DFT results

We ran r2SCAN with HSE06 band edges on Sb vacancy in Sr2ScSbO6 (space group P21/c) (remark: further charges may be stable) and found that its ZPL energy for electron capture by the -1 charge state is 3.31 eV and its reorganization energy for electron capture by the q = -1 defect is 2.99 eV.